Calculated properties

| Crystal | Symmetry | Case | Method | Result |
|---|---|---|---|---|
| Ti2Sn | Cmcm | - | DFT-r2SCAN | DOS within ~0.4 eV of EF 1.028 states/eV per atom |
| PdF₃ (palladium(II) hexafluoropalladate(IV)) | P321 | - | DFT (LDA) | DOS within ~0.4 eV of EF 0.554 states/eV per atom |
| MoSe₂Te₂V | P3m1 | Cr atom occupying a vanadium lattice site, 1 in 4 | DFT-r2SCAN | DOS within ~0.4 eV of EF 0.224 states/eV per atom; spin polarization near the Fermi level 51.46 %; net spin magnetic moment per cell 5.005 μ_B; maximum site-projected spin moment 2.613 μ_B |
| Hf₃N₈TaZr₄ | R3̄m | - | WC | DOS within ~0.4 eV of EF 0.321 states/eV per atom |
| Ag₃In₄SnSr₂ | P4̄m2 | - | r2SCAN+SOC | DOS within ~0.4 eV of EF 0.387 states/eV per atom |
| Au₈SnZn₂ | C2/m | - | optB88-vdW | DOS within ~0.4 eV of EF 0.266 states/eV per atom |
| NiPdTaTe₃ | P2₁/m | - | DFT (LDA) | DOS within ~0.4 eV of EF 0.476 states/eV per atom |
| Nb12Al13Co | P2/m | far pair | DFT-PBEsol | DOS within ~0.4 eV of EF 0.595 states/eV per atom |